{"compound": "I4/mmm Nd2O2Te(101) on P-3m1 La2O3(01-11)", "method": "r²SCAN+rVV10 with HSE06 band edges", "remark": "4f levels left out", "VBO (Nd2O2Te relative to La2O3) [eV]": 2.78, "CBO (Nd2O2Te relative to La2O3) [eV]": -0.325}
{"compound": "AuSn(0001)/SrTiO3(110)", "method": "r²SCAN+rVV10", "remark": "this method failed a lab check: work of separation", "work per unit area to separate the interface into two free surfaces [J/m²]": 0.825}
{"compound": "SrZn2P2(0001) grown on La2TiO5(001)", "method": "r²SCAN+rVV10 with HSE06 band edges", "VBO (SrZn2P2 relative to La2TiO5) [eV]": 2.90, "CBO (SrZn2P2 relative to La2TiO5) [eV]": -0.748}
{"compound": "InGaSb (In fraction 0.1875)/InAlSb (In fraction 0.25) interface, pseudomorphic on In0.125Al0.875Sb(001)", "method": "HSE06 + SOC", "CBO (In0.25Al0.75Sb relative to In0.1875Ga0.8125Sb) [eV]": 0.759, "VBO (In0.1875Ga0.8125Sb relative to In0.25Al0.75Sb) [eV]": 0.322, "calculated Eg(In0.1875Ga0.8125Sb) [eV]": 0.327, "calculated Eg(In0.25Al0.75Sb) [eV]": 1.41}
{"compound": "2D heterostructure PbFI/HfSSe", "method": "r²SCAN+rVV10 with HSE06 band edges", "CBO (PbFI relative to HfSSe) [eV]": 0.575}
{"compound": "InGaAs (In fraction 0.5)/In0.875Al0.125As0.3125P0.6875 interface, pseudomorphic on InP(001)", "method": "HSE06 + SOC", "CBO (In0.875Al0.125As0.3125P0.6875 relative to In0.5Ga0.5As) [eV]": 0.310, "VBO (In0.5Ga0.5As relative to In0.875Al0.125As0.3125P0.6875) [eV]": 0.326, "calculated Eg(In0.5Ga0.5As) [eV]": 0.652, "calculated Eg(In0.875Al0.125As0.3125P0.6875) [eV]": 1.29}
{"compound": "I4/mmm In(001) on Fm-3m ThP(100)", "method": "r²SCAN+rVV10", "work per unit area to separate the interface into two free surfaces [J/m²]": 1.14, "shortest interfacial contact distance [Å]": 3.36, "contact potential difference [eV]": 1.22}
{"compound": "WSe2(0001) grown on rhombohedral Al2O3(0001)", "method": "r²SCAN+rVV10 with HSE06 band edges", "VBO (WSe2 relative to Al2O3) [eV]": 2.31, "CBO (WSe2 relative to Al2O3) [eV]": -4.47}